{"compound": "rutile (TiO2)", "system": "(100) surface, 9.2 Å film", "measured": "TiO2 (rutile, P42/mnm): mean surface energy 2.2 J/m² (calorimetry)", "method": "DFT (r2SCAN)", "remark": "doubtful: it includes the strain energy of another functional's geometry", "E_surf [J/m2]": 0.96}
{"compound": "(110)-oriented CsCl-type LuAu surface", "system": "14.8 Å film", "method": "WC", "remark": "doubtful: it includes the strain energy of another functional's geometry", "E_surf [J/m2]": 1.21}
{"compound": "In6PN5", "space_group": "P31m", "system": "(10-10) surface, 5.5 Å film", "method": "DFT (PBEsol)", "E_surf [J/m2]": 1.35}
{"compound": "(001)-oriented rock-salt TiN surface", "system": "4.2 Å film", "method": "DFT (PBE)", "remark": "doubtful: it includes the strain energy of another functional's geometry", "E_surf [J/m2]": 1.27}
{"compound": "(101)-oriented CoNiSi4 surface", "space_group": "#123", "system": "12.3 Å film", "method": "DFT (PBEsol)", "E_surf [J/m2]": 1.55}
{"compound": "(110)-oriented Ta2N surface", "space_group": "#141", "system": "4.6 Å film", "method": "DFT-LDA", "remark": "doubtful: it includes the strain energy of another functional's geometry", "E_surf [J/m2]": 3.55}
{"compound": "(101)-oriented Th2Al surface", "space_group": "#140", "system": "13.5 Å film", "method": "PET-MAD-S 1.6 (machine-learned potential)", "E_surf [J/m2]": 1.26}
{"compound": "(100)-oriented Ru2CoCuAl2 surface", "space_group": "#65", "system": "6.2 Å film", "method": "DFT (r2SCAN)", "remark": "doubtful: it includes the strain energy of another functional's geometry", "E_surf [J/m2]": 2.29}
{"compound": "(010)-oriented PtNiSi2 surface", "space_group": "#26", "system": "11.6 Å film", "method": "DFT (PBEsol)", "E_surf [J/m2]": 2.33}
{"compound": "(010)-oriented PdNiSi2 surface", "space_group": "#31", "system": "5.4 Å film", "method": "DFT (PBEsol)", "E_surf [J/m2]": 1.94}
{"compound": "(110)-oriented TiW6 surface", "space_group": "#12", "system": "13.0 Å film", "method": "DFT (r2SCAN)", "remark": "doubtful: it includes the strain energy of another functional's geometry", "E_surf [J/m2]": 3.72}
{"compound": "InAlGa2P4", "space_group": "Cm", "system": "(010) surface, 4.0 Å film", "method": "SevenNet-l3i5 (machine-learned potential)", "E_surf [J/m2]": 0.54}
{"compound": "(100)-oriented PtNiGe2 surface", "space_group": "#31", "system": "5.4 Å film", "method": "WC", "remark": "doubtful: it includes the strain energy of another functional's geometry", "E_surf [J/m2]": 1.47}
{"compound": "Al4GeO8", "space_group": "C2/m", "system": "(001) surface, 22.7 Å film", "method": "DFT-LDA", "remark": "doubtful: it includes the strain energy of another functional's geometry", "E_surf [J/m2]": 1.89}
{"compound": "rock-salt CaTe", "space_group": "Fm-3m", "system": "(001) surface, 12.6 Å film", "method": "DFT (r2SCAN)", "remark": "doubtful: it includes the strain energy of another functional's geometry", "E_surf [J/m2]": 0.33}
{"compound": "(100)-oriented Lu4S5O surface", "space_group": "#5", "system": "19.6 Å film", "method": "PET-MAD-S 1.6 (machine-learned potential)", "E_surf [J/m2]": 0.74}
{"compound": "quartz (SiO2)", "space_group": "#152", "system": "(0001) surface, 5.5 Å film", "measured": "SiO2 (quartz, P3121): mean surface energy 0.78 J/m² (powder)", "method": "DFT (r2SCAN)", "remark": "doubtful: it includes the strain energy of another functional's geometry", "E_surf [J/m2]": 2.49}
{"compound": "Ag3CuSn2", "space_group": "Immm", "system": "(010) surface, 4.2 Å film", "method": "PET-OMat-S (machine-learned potential)", "E_surf [J/m2]": 0.65}
{"compound": "(110)-oriented NiFe surface", "space_group": "#123", "system": "3.4 Å film", "method": "DFT (PBE)", "remark": "doubtful: it includes the strain energy of another functional's geometry", "E_surf [J/m2]": 2.49}
{"compound": "(11-20)-oriented Cu2SeBr surface", "space_group": "#160", "system": "5.8 Å film", "method": "DFT (PBEsol)", "E_surf [J/m2]": 0.35}
{"compound": "(100)-oriented ThMn2Ge2 surface", "space_group": "#139", "system": "8.0 Å film", "method": "DFT (PBEsol)", "E_surf [J/m2]": 1.92}
{"compound": "(110)-oriented rock-salt InP surface", "system": "3.9 Å film", "measured": "InP (F-43m): surface energy 0.86 J/m² ((110) face, fracture surface energy)", "method": "DFT (PBEsol)", "remark": "doubtful: it includes the strain energy of another functional's geometry", "E_surf [J/m2]": 0.60}
{"compound": "(100)-oriented AuIn2 surface", "space_group": "#129", "system": "8.9 Å film", "method": "r²SCAN+rVV10", "remark": "doubtful: it includes the strain energy of another functional's geometry", "E_surf [J/m2]": 0.72}
{"compound": "(001)-oriented ZrSi2 surface", "space_group": "#63", "system": "9.1 Å film", "method": "DFT (PBE)", "remark": "doubtful: it includes the strain energy of another functional's geometry", "E_surf [J/m2]": 1.49}